Simulation summary

At the r²SCAN level, trigonal Y6Al2SiS14 (space group #143) shows a mean Bader charge on yttrium atoms of 2.06 e, a mean Bader charge on aluminum atoms of 2.36 e, a mean Bader charge on silicon atoms of 2.72 e and a mean Bader charge on sulfur atoms of -1.41 e.